glassy InGaZnO₄, Zn atom (bonded to 4 O; to 3 O without the defect; 2.28 Å from the defect) at interstitial H (charge -1; as a hydroxyl; nearest metals Zn at 2.3 Å, Zn at 2.5 Å, Ga at 2.6 Å, Zn at 2.6 Å and Ga at 2.7 Å) / r²SCAN (remark: such values missed their lab check; a learned potential made the glass; metals trap two of the electrons, and in HSE06 such forms are almost never as stable as charge +1) / quadrupole coupling C_Q of ⁶⁷Zn: 9.4 MHz / field-gradient asymmetry η: 0.87